First-principles data

We ran HSE06 on r2SCAN geometries on a Zn atom (bonded to 4 O; 3.83 Å from the defect) at interstitial H (charge -1; as a hydroxyl; nearest metals Ga at 2.4 Å, Zn at 2.5 Å, In at 3.1 Å, Ga at 3.4 Å and Zn at 3.6 Å) in amorphous InGaZnO4 with a low mass density of 5.53 g cm⁻³ (remark: such values missed their lab check; a learned potential made the glass; metals trap two of the electrons, and in HSE06 such forms are almost never as stable as charge +1; includes a lasting rearrangement of the glass) and found that its C_Q (e²qQ/h) of ⁶⁷Zn is 16.7 MHz.